Calculated properties

At the r²SCAN level, Bi1 Cd1 P1 Si1 (space group #24) (-1.2% [010] uniaxial strain) shows a longest distance from Cd to its first shell of neighbours of 2.846 Å and a mean transverse strain of 0.441 %.
At the r²SCAN level, Cd1 Pb2 S3 (space group #71) shows a longest distance from Cd to its first shell of neighbours of 2.948 Å.